With DFT-r2SCAN, we obtain for Sb substituting on the Si site at the (211) twin interface in C11b-type WSi₂ (solute swapped for a Si atom 2.5 Å from the plane of the boundary, one per 0.85 nm² of boundary area) (remark: not checked against measurements) a segregation energy relative to a substitutional site in bulk WSi₂ (negative = favorable segregation) of -0.40 eV.